Simulation summary

formula & system & functional & remark & result \\
\hline
freestanding (101)-oriented ZrO2 thin film 8 cation layers thick, cut from the ferroelectric orthorhombic Pca2_1 phase & 1 × (2 F in place of one O) on each side of the 37 Å² cell, polar c-axis, sides named by the as-cut polarization direction & r²SCAN+rVV10 & not checked against measurements; the film left that phase as it relaxed, and what it became depends on the search & relaxation of the metal-layer spacing d_1,2 compared with the bulk crystal (first layer on the positive side of the polarization) -18.1 %; relaxation of the metal-layer spacing d_2,3 compared with the bulk crystal (first layer on the positive side of the polarization) 15.4 %; relaxation of the metal-layer spacing d_3,4 compared with the bulk crystal (first layer on the positive side of the polarization) -13.5 %; relaxation of the metal-layer spacing d_4,5 compared with the bulk crystal (first layer on the positive side of the polarization) 13.0 %; relaxation of the metal-layer spacing d_5,6 compared with the bulk crystal (first layer on the positive side of the polarization) -13.5 %; relaxation of the metal-layer spacing d_6,7 compared with the bulk crystal (first layer on the positive side of the polarization) 15.4 % \\
a free-standing (-101) film of 8 cation layers cut from monoclinic (P21/c) Hf0.5Zr0.5O2 & Hf and Zr in alternate planes, with 1 H2O taken up on each face per 35 Å² cell & r²SCAN+rVV10 & not checked against measurements & interlayer relaxation between cation layers 1 and 2 relative to the bulk (numbered from the surface, averaged over both faces) -5.8 %; interlayer relaxation between cation layers 2 and 3 relative to the bulk (numbered from the surface, averaged over both faces) 3.7 %; interlayer relaxation between cation layers 3 and 4 relative to the bulk (numbered from the surface, averaged over both faces) 0.4 %; interlayer relaxation between cation layers 4 and 5 relative to the bulk (numbered from the surface, averaged over both faces) 0.0 % \\
unsupported orthorhombic SnO2(110) film (α-PbO2 type, Pbcn, 3 cation layers) & indexed with a = 4.7 Å, b = 5.7 Å, c = 5.2 Å, no adsorbates & r²SCAN+rVV10 & this method missed its lab check & interlayer relaxation between cation layers 1 and 2 relative to the bulk (numbered from the surface, averaged over both faces) -0.9 % \\
a free-standing (010) film of 4 cation layers cut from monoclinic (P21/c) HfO2 & bare & r²SCAN+rVV10 & this method missed its lab check; it may have no barrier to the lower form; only metastable & interlayer relaxation between cation layers 1 and 2 relative to the bulk (numbered from the surface, averaged over both faces) -0.2 %; interlayer relaxation between cation layers 2 and 3 relative to the bulk (numbered from the surface, averaged over both faces) 0.9 % \\
a free-standing (100) film of 6 cation layers cut from β (C2/m) Ga2O3 & indexed on a 12.2 × 3.0 × 5.8 Å cell, 2×1 cell, with 2 H2O taken up on each face per 35 Å² cell & r²SCAN+rVV10 & not checked against measurements; sensitive to the arrangement of H & percent change in the distance between cation planes 1 and 2 with respect to the bulk (counting from the side with the higher vacuum level) 0.1 %; percent change in the distance between cation planes 2 and 3 with respect to the bulk (counting from the side with the higher vacuum level) 0.0 %; percent change in the distance between cation planes 3 and 4 with respect to the bulk (counting from the side with the higher vacuum level) -0.1 %; percent change in the distance between cation planes 4 and 5 with respect to the bulk (counting from the side with the higher vacuum level) -0.6 %; percent change in the distance between cation planes 5 and 6 with respect to the bulk (counting from the side with the higher vacuum level) -0.1 % \\
free-standing fluorite (Fm-3m) CeO2(111) slab with 4 cation layers & nothing adsorbed on either face & r²SCAN+rVV10 & this method missed its lab check & interlayer relaxation between cation layers 1 and 2 relative to the bulk (numbered from the surface, averaged over both faces) -0.7 %; interlayer relaxation between cation layers 2 and 3 relative to the bulk (numbered from the surface, averaged over both faces) 0.1 % \\
a free-standing (110) film of 8 cation layers cut from zinc blende (F-43m) AlN & indexed on a 4.4 × 4.4 × 4.4 Å cell, bare & r²SCAN+rVV10 & this method missed its lab check & interlayer relaxation between cation layers 1 and 2 relative to the bulk (numbered from the surface, averaged over both faces) -15.5 %; interlayer relaxation between cation layers 2 and 3 relative to the bulk (numbered from the surface, averaged over both faces) 4.0 %; interlayer relaxation between cation layers 3 and 4 relative to the bulk (numbered from the surface, averaged over both faces) -1.1 %; interlayer relaxation between cation layers 4 and 5 relative to the bulk (numbered from the surface, averaged over both faces) 0.7 % \\
a free-standing (101) film of 4 cation layers cut from anatase (I41/amd) TiO2 & 2×1 cell, with 2 HCl taken up on each face per 39 Å² cell & r²SCAN+rVV10 & not checked against measurements & interlayer relaxation between cation layers 1 and 2 relative to the bulk (numbered from the surface, averaged over both faces) 0.4 %; interlayer relaxation between cation layers 2 and 3 relative to the bulk (numbered from the surface, averaged over both faces) 0.5 % \\
free-standing rock-salt (Fm-3m) ZnO(110) slab with 16 cation layers & nothing adsorbed on either face & r²SCAN+rVV10 & this method missed its lab check & interlayer relaxation between cation layers 1 and 2 relative to the bulk (numbered from the surface, averaged over both faces) -14.4 %; interlayer relaxation between cation layers 2 and 3 relative to the bulk (numbered from the surface, averaged over both faces) 8.8 %; interlayer relaxation between cation layers 3 and 4 relative to the bulk (numbered from the surface, averaged over both faces) -3.7 %; interlayer relaxation between cation layers 4 and 5 relative to the bulk (numbered from the surface, averaged over both faces) 1.8 %; interlayer relaxation between cation layers 5 and 6 relative to the bulk (numbered from the surface, averaged over both faces) -0.9 %; interlayer relaxation between cation layers 6 and 7 relative to the bulk (numbered from the surface, averaged over both faces) 0.4 % \\
free-standing (11-20) film of 5 cation layers cut from hexagonal (P-3m1) La2O3 & indexed with a = 3.9 Å, b = 3.9 Å, c = 6.1 Å, no adsorbates & r²SCAN+rVV10 & this method missed its lab check & interlayer relaxation between cation layers 1 and 2 relative to the bulk (numbered from the surface, averaged over both faces) -5.2 %; interlayer relaxation between cation layers 2 and 3 relative to the bulk (numbered from the surface, averaged over both faces) 2.1 % \\